Calculated properties

According to r2SCAN meta-GGA, cleavage on the (110) plane of CuZn in Pm-3m (remark: this method missed its lab check; leaves out plastic flow and lattice trapping) has a mode I critical stress intensity factor from the Griffith criterion, minimized over crack-front directions of 0.482 MPa m^0.5 and an ideally brittle (Griffith) mode I toughness, maximised over crack front orientation of 0.709 MPa m^0.5.
At the r2SCAN meta-GGA level, cleavage along the (111) plane of AlSb in F-43m (remark: this method missed its lab check; the clean faces are a reconstruction, which may need heat to form; may depend on the slab's thickness; leaves out plastic flow and lattice trapping) shows a mode I critical stress intensity factor from the Griffith criterion, minimized over crack-front directions of 0.373 MPa m^0.5 and an ideally brittle (Griffith) mode I toughness, maximised over crack front orientation of 0.376 MPa m^0.5.
At the r2SCAN meta-GGA level, cleavage along the (100) plane of SrO in Fm-3m (remark: this method missed its lab check; leaves out plastic flow and lattice trapping) shows a mode I critical stress intensity factor from the Griffith criterion, minimized over crack-front directions of 0.442 MPa m^0.5 and an ideally brittle (Griffith) mode I toughness, maximised over crack front orientation of 0.443 MPa m^0.5.